First-principles data

Q: What does LAK + Boltzmann transport with a constant mean free path give for TaPtTe$_{5}$ (tantalum platinum telluride) in Cmcm, No. 63 (r2SCAN-optimized geometry with lattice parameters a < b < c) (remark: not checked against measurements; without dispersion, so weakly bound layers or chains may lie too far apart)?
A: The transverse ordinary magnetoresistance Δρ/ρ$_{0}$ (three-axis mean, B × mean free path = 100 T·nm) is 2.4 %, the transverse ordinary magnetoresistance Δρ/ρ$_{0}$ (three-axis mean, B × mean free path = 1000 T·nm) is 61 %, the ordinary (orbital) longitudinal magnetoresistance averaged over three axes at a field–mean-free-path product of 100 T nm is 1.1 % and the ordinary (orbital) longitudinal magnetoresistance averaged over three axes at a field–mean-free-path product of 1000 T nm is 14 %.